First-principles data

Q: What does r2SCAN ΔSCF give for C on O's site next to Ga on Al's site in α-Al2O3 in R-3c (charge -2, atom: C with 1 Ga at 1.86 Å and 4 Al at 1.88 to 2.01 Å, part of the defect) (remark: such values missed their lab check)?
A: The initial-state component of the C 1s XPS chemical shift, referenced to carbon substituting for aluminum in the +1 charge state is -11.61 eV.

Q: What does r2SCAN ΔSCF on r2SCAN+rVV10 geometries give for a C atom (bonded to 3 H and C; one of 3 alike) of intact adsorbed (2,4-dimethylpentadienyl)(ethylcyclopentadienyl)ruthenium on Ru(0001)-(2×2) with 0.25 ML of O in hcp sites (adsorbed at an areal density of 0.99/nm²) (remark: not checked against measurements)?
A: The initial-state part of the C 1s shift (relative to C bonded to 3 H and C in gaseous Ru(EtCp)(dmpd), 1.51 Å from its heavy neighbour, after adding the adsorbate-free surface's work function) is 1.48 eV.

Task: estimate the r2SCAN ΔSCF on r2SCAN+rVV10 geometries result for a C atom (bonded to 3 H and Si; one of 3 alike) of intact adsorbed SiMe3Cl on bare TiN(100) (coverage 0.86 per nm²) (remark: not checked against measurements; at best metastable, as a reacted form is lower).
Answer: initial-state part of the C 1s shift (relative to C bonded to 3 H and Si in gaseous SiMe3Cl, after adding the adsorbate-free surface's work function) 0.55 eV